Calculated properties

* Bi2SrS6 (space group P-31m, no. 162), +2% strain along [1-100], no Poisson relaxation: r²SCAN+SOC strain-induced change in total energy 2.439 meV per atom, uniaxial stress (tension positive) 1.343 GPa
* Ti2Nb2CN2 (space group Imm2, no. 44): HSE06 hybrid DFT E_form -1.20 eV/atom
* Al2Mg3Se6 (space group R3, no. 146): HSE06 hybrid DFT E_form -1.21 eV/atom
* Sc3Sb2Se (space group Immm, no. 71), -3.6% strain along [100], no Poisson relaxation: HSE06 hybrid DFT electronic density of states near the Fermi level (within about 0.2 eV) 0.285 states/eV per atom, strain-induced change in total energy 13.44 meV per atom, uniaxial stress (tension positive) -5.278 GPa
* Zn3BeS4 (space group R3m, no. 160): PET-OMat-S (machine-learned potential) relative energy E_rel (reference: P-43m structure) 18.66 meV per atom
* Cu2RuNb (space group P4/mmm, no. 123): HISS+SOC electronic density of states near the Fermi level (within about 0.2 eV) 0.537 states/eV per atom, ⟨v_F⟩ 4.281 10⁵ m/s
* Pd4PtAg4 (space group I4/mmm), +2% uniaxial strain along [001]: r²SCAN+rVV10 average volume per atom 15.7 Å^3/atom
* CrMgCl6 (space group R-3, no. 148): MS-PBEl calculated bandgap energy 0.00 eV
* HgMg3Se4 (space group P-43m, no. 215): vdW-DF-C09 calculated bandgap energy 1.57 eV
* Al5N2P2Sb (space group R3m): PET-OMat-S (machine-learned potential) wavenumber of the lowest-lying optical phonon at the Brillouin zone centre (negative if imaginary) 53.80 cm⁻¹
* Al4GaN2P3 (space group I-4m2, no. 119): SG4 E_form -0.58 eV/atom
* Y2CaO4 (space group Fd-3m, no. 227): BEEF-vdW average volume per atom 16.2 Å^3/atom
* CdPb3SSe3 (space group Cm, no. 8): DFT (PBEsol) wavenumber of the lowest-lying optical phonon at the Brillouin zone centre (negative if imaginary) 47.24 cm⁻¹
* InAl3N3P (space group Amm2): HSE06 hybrid DFT calculated bandgap energy 0.00 eV
* CuCaAs (space group P63/mmc, no. 194): DFT (PBEsol) average volume per atom 19.3 Å^3/atom
* Y2CS (space group R3m, no. 160), under biaxial strain of -0.75% in the (11-20) plane: r2SCAN meta-GGA (11-20) out-of-plane strain 0.428 %